Calculated properties

orthorhombic HfGa (Pbcm)
functional: r²SCAN
absorption of a small sphere in water (400 to 700 nm): 14 μm²/μm³
absorption of a small sphere in water (700 to 1350 nm): 4.4 μm²/μm³

Ga4SnSe7 (Pc)
functional: r²SCAN+rVV10
electron mass (along a): 0.20 m_e
electron mass (along b): 0.26 m_e
electron mass (normal to the ab plane): 1.7 m_e

cubic TiCo2Cu (Fm-3m)
functional: r²SCAN
unscreened plasma energy of free electrons: 3.96 eV
lowest plasmon: 14.18 eV
sunlight absorbed by an opaque piece: 40 %
daylight through a 10 nm film: 19 %
mean interband ε2 from 800 to 2500 nm: 43

monoclinic dimethylarsinic acid (C2H7AsO2)
functional: r²SCAN+rVV10 shifted to the HSE06 gap
onset of direct absorption at 1 per μm: 6.57 eV
computed onset above band gap: 0.04 eV
onset of direct absorption at 10 per μm: 7.53 eV
direct absorption at 589 nm: 0.00 per μm
efficiency of an ideal solar cell 0.5 μm thick by direct absorption: 0.0 %

tetragonal BaSnN2 (I-42d)
functional: r²SCAN
gap slope with pressure: 37.6 meV/GPa
computed gap slope with log volume: -2.99 eV
computed least direct gap slope with log volume: -2.23 eV
hydrostatic bulk modulus: 79.5 GPa

monoclinic Na3ThF7 (Cm)
functional: r²SCAN shifted to the HSE06 gap + SOC
refractive index at long wavelengths: 1.40
electronic permittivity: 1.97
refractive index at 589 nm: 1.41
birefringence at long wavelengths: 0.010
birefringence at 589 nm: 0.011
Abbe number: 86

monoclinic K2PtS15 (Cc)
functional: r²SCAN+rVV10
gap slope with pressure: -82.1 meV/GPa
computed gap slope with log volume: 1.22 eV
computed least direct gap slope with log volume: 1.11 eV
hydrostatic bulk modulus: 14.9 GPa

monoclinic RbAl2Br8 (C2/m)
functional: r²SCAN+rVV10
width of hyperbolic range: 1.67 eV
mean interband ε2 from 800 to 2500 nm: 0.46